Computed values

* Zr6Fe7Ga16 (I4/mmm): PBE a-axis lattice constant 8.663 Å, unit-cell edge length c 12.09 Å
* Ta₃NbC₄ (Pm3̄m, #221), +2.4% biaxial strain in the (001) plane, other dimensions held: SevenNet-l3i5 (machine-learned potential) min. optical phonon freq. at Γ (imag. as negative) 41.85 cm⁻¹
* tetragonal zircon BiVO4 (I41/amd), +2.4% uniaxial strain along [110]: PBE min. optical phonon freq. at Γ (imag. as negative) 62.56 cm⁻¹, ε∞ (isotropic average) 5.654, mean long-wavelength refractive index 2.378; vs lab value: unstrained BiVO4 (phase not stated): refractive index 2.45 (at 670 nm, mean index)
* Hf2NbVO8 (Cmm2): MACE-MPA-0 (machine-learned potential) (remark: without LO-TO splitting) highest phonon wavenumber at q = 0 (without LO–TO splitting) 746 cm⁻¹
* C₂Ge₅Si₅ (Pm, #6): MACE-MPA-0 (machine-learned potential) B0 86 GPa
* Mn₂PI (R3̄m, #166): PBEsol net magnetic moment μ 0.0 Bohr magnetons per atom
* Li2ZrWO6 (R3), -1.5% biaxial strain in the (0001) plane: vdW-DF-cx (remark: doubtful: the result may have an error that comes from the set-up or the analysis) electron effective mass 1.15 m0
* RuRhGa₂ (P4/mmm, #123): PET-OMat-S (machine-learned potential) Voigt–Reuss–Hill shear modulus 83.65 GPa, VRH-averaged elastic modulus E 218.7 GPa, C11 298.2 GPa, C12 136.8 GPa, C13 133.2 GPa, C33 301.2 GPa